Simulation summary

Compound	Space group	Case	Functional	Remark	Volume [Å³ per atom]
ordered Mn<sub>3</sub>Sn<sub>0.5</sub>Ge<sub>0.5</sub>	P4/mmm, #123	+1.5% [100] uniaxial strain	PBE	not the ground state	13.3